formula, space group, system, method, remark, result
Mo2La2O7, I4_1/amd, "nitrogen dopant on an oxygen site (next to 4 La), sublattice concentration 1/28", HSE06, -, spin polarization around the Fermi energy 100 %; total spin moment per cell 15 Bohr magnetons
Sn3Si3C2, Pmm2, -, PBEsol, -, V/N 19.2 Å³/atom
RuBaP, P4/nmm, -, HSE06, -, DOS within ~0.2 eV of E_F 0.448 states/eV per atom
Ir3Mo, P6_3/mmc, "cobalt dopant on a molybdenum site, 16.7% Co-doped", PBEsol, -, DOS within ~0.4 eV of E_F 0.671 states/eV per atom; spin polarization around the Fermi energy -8.71 %; total spin moment per cell 3.113 Bohr magnetons; largest on-site spin moment 1.957 Bohr magnetons
orthorhombic TaLaO4, -, "gold dopant on a tantalum site, sublattice concentration 1/4", r2SCAN+rVV10, doubtful: it includes the strain energy of another functional's geometry, ΔE_sub 11.90 eV
Ga2Ni4La2Ca, C2/m, -, HSE06, -, DOS within ~0.2 eV of E_F 0.483 states/eV per atom
Mg7Ba6, R-3m, "neutral barium vacancy (14-fold site), Mg-rich environment, 26 atoms per supercell", r2SCAN, -, defect formation energy 0.80 eV
PuRh3, Pm-3m, "Ni substituting for Rh, 1 in 24", r2SCAN, "doubtful: the cells may be in different spin or electronic states, so their differences needn't come from the stated change", ΔE_sub -17.91 eV
FrCuAs, C2/m, "(010) surface, 8.3 Å film", r2SCAN+SOC, -, theoretical electronic band gap 0.00 eV
Ti4Zr3As4, Immm, -, r2SCAN+D3(BJ), -, DOS within ~0.4 eV of E_F 0.597 states/eV per atom
In5P3As2(100), C2, t_film = 18.8 Å, optB88-vdW, doubtful: it includes the strain energy of another functional's geometry, surface energy γ 0.84 J/m2
In2AuPd8(110), C2/m, t_film = 7.7 Å, PET-MAD-S 1.6 (machine-learned potential), -, surface energy γ 1.57 J/m2
IrBaAs2, -, "slab cut parallel to the (001) plane, around 11 Å in thickness, indices relative to the ordered structure's axes, outermost Ir exchanged for Ni", r2SCAN, -, vacuum work function 3.28 eV
Cs4Pd2Te3Se, Pm, -, PBEsol, -, theoretical electronic band gap 1.00 eV
Al2FeSc, P4/mmm, -, PBEsol+DMFT, -, largest lasting magnetic moment of any d shell in the paramagnetic regime 0.975 Bohr magnetons; largest instantaneous d-electron local moment 1.905 Bohr magnetons; quasiparticle mass renormalization 1.613
As, P-3m1, "neutral nitrogen interstitial, 36-atom host supercell, chemical potentials taken from the elemental phases", LDA, doubtful: it includes the strain energy of another functional's geometry, defect formation energy 1.48 eV